DFT results

HSEsol predicts that NaCl-type plutonium monotelluride has a calculated energy band gap of 0.0 eV.

HSE12 predicts that La3Pd (space group Cmcm, orthorhombic) has a calculated energy band gap of 0.0 eV.

r²SCAN gives Ag4CuNiAl2Te8 (space group C2, monoclinic) a calculated energy band gap of 0.0 eV.

PBEsol+DMFT gives KMnCl3 (potassium manganese chloride) (space group P4/mbm, tetragonal) (remark: not the ground state) a calculated energy band gap of 4.6 eV.

HSE gives a Nb3Ru4Al(110) slab (space group P4/mmm, tetragonal) (film thickness 10.8 Å) a calculated energy band gap of 0.0 eV.

PBEsol+DMFT gives the (110) surface of Mg2ScPd (space group F-43m) (4.7 Å film) a calculated energy band gap of 0.0 eV.

HISS gives a Ti2GaN(11-20) slab (space group R3m, rhombohedral) (film thickness 4.4 Å) a calculated energy band gap of 0.0 eV.

HSE gives the (010) surface plane of IrN2 (iridium pernitride) (space group P21/c, monoclinic) (film thickness 7.3 Å) a calculated energy band gap of 0.0 eV.

GGA-PBEsol gives a Fe5Pt5Pd2(100) slab (space group C2/m, monoclinic) (film thickness 6.0 Å) a calculated energy band gap of 0.0 eV.

PBE0-1/3 gives Zn2PBr (space group I-42d, tetragonal) a calculated energy band gap of 4.0 eV.

HSE predicts that a Mg6Ga5Al(001) slab (space group Immm, orthorhombic) (film thickness 6.4 Å) has a calculated energy band gap of 0.0 eV.

HSE gives PbGe2Br6 (space group C2/m) a calculated energy band gap of 3.0 eV.

HSE predicts that a Ti2IrSi2(010) slab (space group C2/m, monoclinic) (film thickness 5.8 Å) has a calculated energy band gap of 0.0 eV.

HISS gives a Pt4Au(100) slab (space group I4/m, tetragonal) (film thickness 9.4 Å) a calculated energy band gap of 0.0 eV.

PBEsol0 gives K2MgZrSeS3 (space group Pm) a calculated energy band gap of 2.5 eV.

GGA-PBEsol predicts that Co5Rh2Ni (space group Cm, monoclinic) has a calculated energy band gap of 0.0 eV.

MVS gives a 2D slab of LiO2Cl (space group P42/ncm, tetragonal) (layer count 2) a calculated energy band gap of 3.4 eV.

HSE predicts that a film, in (110) orientation, of NbRuRhAl (thickness of about 8 Å, with substitution of the outermost Al by Cu) has a calculated energy band gap of 0.0 eV.

rVV10 predicts that MgScTi4Co6 (space group I4/mmm, tetragonal) has a calculated energy band gap of 0.0 eV.

PBEsol+DMFT predicts that a Co5Pt2(001) slab (space group C2/m, monoclinic) (film thickness 11.4 Å) has a calculated energy band gap of 0.0 eV.

HSE predicts that an α-tungsten monoboride(100) slab (film thickness 4.7 Å) has a calculated energy band gap of 0.0 eV. Measurements on bulk WB (I41/amd) find a band gap of 0 eV (a metal, no gap).

HSE gives a HfTi4N5(110) slab (space group I4/mmm, tetragonal) (film thickness 8.6 Å) a calculated energy band gap of 0.0 eV.

r²SCAN gives MnCo2Al3 (space group P4/mmm, tetragonal) (remark: doubtful) a calculated energy band gap of 0.0 eV.

HSE gives a GaAl2P2Sb(010) slab (space group Cm, monoclinic) (film thickness 8.0 Å) a calculated energy band gap of 1.8 eV.

HSE gives KNiCl3 (potassium nickel trichloride) (space group C2/m, monoclinic) (remark: doubtful: the run may have ended in a false, metastable or unconverged electronic or spin state) a calculated energy band gap of 1.0 eV.

GGA-PBEsol gives Na4AlGa3P4H4 (space group Cm, monoclinic) a calculated energy band gap of 1.9 eV.

HSE06+D3(BJ) gives a sheet of Hf2TiSe4Te2 (space group C2/m) (2 layers) a calculated energy band gap of 0.0 eV.

r²SCAN gives Ti2ZrMoSe7Te (space group Pm, monoclinic) a calculated energy band gap of 0.0 eV.

HSE predicts that a ScAu5(10-10) slab (space group P-62m, hexagonal) (film thickness 17.3 Å) has a calculated energy band gap of 0.0 eV.

GGA-PBEsol gives the (10-10) surface of ZrTiGe (space group P-62m) (12.2 Å film) a calculated energy band gap of 0.0 eV.

HISS predicts that a La2NiS(001) slab (space group Cmcm, orthorhombic) (film thickness 4.1 Å) has a calculated energy band gap of 0.0 eV.

HSE predicts that a Hf3Co2Au3(10-10) slab (space group P-62m, hexagonal) (film thickness 12.0 Å) has a calculated energy band gap of 0.0 eV.